Simulation summary

Crystal; Symmetry; Case; Functional; Remark; Theoretical band gap [eV]
Ta₂VW₃; P4/mmm, tetragonal; (110) surface plane, 4.5 Å film; HSE12s; -; 0.00
Sr₆SiSn₂; P6̄2m, hexagonal; (101̄0) surface plane, 7.5 Å film; HSE; -; 0.00
PdZn₈; I4/mmm, tetragonal; -; r²SCAN; -; 0.00
ZrSnS₂Te₂; Pm, monoclinic; two-dimensional crystal, 2 layers; HSE06+D3(BJ); -; 0.00
CrCoP; Pnma; (001) surface, 9.9 Å film; GGA-PBEsol; -; 0.00
Rb₂RuCl₄Br₂; I4/mmm, tetragonal; -; HSE; doubtful: the run may have ended in a false, metastable or unconverged electronic or spin state; 0.00
Mn₃CuO₄; Fmmm, orthorhombic; -; HSE; -; 0.00
SrAuP; P6₃/mmc, hexagonal; (112̄0) surface plane, 8.6 Å film; r²SCAN; -; 0.67
ScCrO₄; I4₁/amd, tetragonal; (110) surface plane, 9.5 Å film; HSE; -; 1.38
ZnNbF₆; P312, trigonal; (112̄0) surface plane, 12.5 Å film; HSE; -; 0.00
BaYAgSe₃; Cmcm, orthorhombic; -; GGA-PBEsol; -; 1.15
Cd₆Te₄SSe; Cm, monoclinic; -; HSE06@PBE; -; 1.23
Rb₂KCu₃As₂; R3̄m, rhombohedral; -; HSE12; -; 2.33
VGa₃; I4/mmm, tetragonal; -; HSE; -; 0.00
TaMoB; Cmcm, orthorhombic; (001) surface plane, 4.7 Å film; HSE; -; 0.00
Au2BrI; P42cm; -; HSE06+D3(BJ); -; 2.27